Calculated properties

HfO₂(001) (monoclinic, clean surface), surface Hf atom (bonded to 4 O and 3 H, and to B of the adsorbate; 0.8 Å below the adsorbate-free surface's top heavy atom) beside reacted B2H6 (split into BH2 (on Hf and O) and BH4 (on Hf)), areal coverage of 0.95 per square nanometer by PBEsol ΔSCF on r2SCAN+rVV10 geometries (remark: its lab check passed, but had no case like this; the surface is metastable, as it has a lower form; other products may be lower; less sure for a transition metal in a compound) => core-level Hf 4f7/2 binding-energy shift (relative to the substrate's own line) -0.14 eV